{"compound": "BaSrAl8", "space_group": "C2/m", "system": "Zn substituting for Al (site 3 of 3), 1 in 24", "method": "DFT-PBEsol", "calculated energy separation between the highest filled and lowest empty states [eV]": 0.000}
{"compound": "C54 titanium disilicide", "space_group": "Fddd", "system": "(010) face, d_slab = 8.2 Å", "method": "DFT-PBEsol", "vacuum work function [eV]": 4.57, "observed": "TiSi2 (Fddd): work function = 3.95 eV"}
{"compound": "rhombohedral GeSiCSn", "space_group": "R3m", "system": "(11-20) face, d_slab = 5.6 Å", "method": "BLYP", "density of states N(E) averaged over approximately E_F ± 0.2 eV [states/eV per atom]": 0.449}
{"compound": "Sc4O3Se3", "space_group": "R32", "method": "DFT-PBE", "θ_D^el [K]": 384.1}